{"compound": "FeGe2", "space_group": "P42/mnm", "method": "GGA-PBEsol", "remark": "without LO-TO splitting", "highest phonon wavenumber at q = 0 (without LO–TO splitting) [cm⁻¹]": 358}